{"formula": "LaAgMoWO8", "sg": "I-4", "xc": "HSE06 hybrid DFT", "mixing enthalpy with respect to I-4 LaAgMo2O8 and I-4 LaAgW2O8 [meV/atom]": -1.636}